crystal	case	theory	remark	result
α-cristobalite SiO₂(101) surface with a single-silanol density of 4.9 nm⁻²	reaction O-SiMe2(NMe2)* → O-SiHMe2* + MeN=CH2 (β-hydride elimination; following O-H* + SiMe2(NMe2)2 → O-SiMe2(NMe2)* + HNMe2; the grafted Si is bonded to one O of the surface), 1.63 nm² cell	rev-vdW-DF2//r2SCAN+rVV10	not checked against measurements	activation barrier 3.45 eV; reverse reaction barrier relative to the adsorbed product state 1.42 eV
Si(100) (2×1) reconstructed surface with every dimer atom capped by one H	reaction pyridine → C5H5N* (in which the surface's Si-Si bond parts), 1.18 nm² cell	rev-vdW-DF2//r2SCAN+rVV10	r2SCAN+rVV10 missed its lab check on barriers	Ea from the adsorbed state 0.81 eV; saddle-point energy relative to the isolated reactants 0.53 eV